DFT results

Q: What does transition-state theory on ωB97M-V//r2SCAN+rVV10 give for the reaction O-H* + Hf(OiPr)4 → O-Hf(OiPr)3* + iPrOH (Hf(OiPr)4 = tetraisopropoxohafnium) at a full inhibitor layer of aniline (bound by aniline + OH* → C6H6N* + H2O; 4.2 per nm²), less one molecule per cell, on non-crystalline HfO₂ with 6.7 surface OH groups per square nanometer (at a gas pressure of 10 Pa, in a 1.19 nm² simulation cell) (remark: not checked against measurements; a surface atom is drawn up, over an unknown barrier; crowded by its periodic images; from a constrained structure, not a true saddle; one patch of a glass that a learned potential made; the true top may be higher; with estimated vibrations)?
A: The lg(r_net / s⁻¹) per site, competing pathways excluded, T = 150 °C is -5.2, the lg(r_net / s⁻¹) per site, competing pathways excluded, T = 250 °C is -5.4 and the lg(r_net / s⁻¹) per site, competing pathways excluded, T = 350 °C is -5.6.

Q: What does transition-state theory on r2SCAN+rVV10 give for the reaction Ru(tmm)(CO)3 → Ru(tmm)(CO)2* + CO (Ru(tmm)(CO)3 = tricarbonyl(trimethylenemethane)ruthenium) at a full inhibitor layer of phenylphosphonic acid (bound by PhPO3H2 + OH* → PC6H6O3* + H2O; 3.4 per nm²) on non-crystalline SiO₂ with 4.1 surface OH groups per square nanometer (at a gas pressure of 10 Pa, in a 1.45 nm² simulation cell) (remark: not checked against measurements; from a constrained structure, not a true saddle; one patch of a glass that a learned potential made; the final products' energy is unknown; the slab has a lower form; with estimated vibrations)?
A: The lg(r_net / s⁻¹) per site, competing pathways excluded, T = 150 °C is -70.0, the lg(r_net / s⁻¹) per site, competing pathways excluded, T = 250 °C is -57.0 and the lg(r_net / s⁻¹) per site, competing pathways excluded, T = 350 °C is -48.1.